{"compound": "ε-FeSi", "space_group": "P213", "observed": "band gap = 0.06 eV (ε, B20)", "method": "DFT-HSE06", "remark": "doubtful: the step to a band edge, which was taken from another method's bands, may not hold here", "theoretical band gap [eV]": 1.43}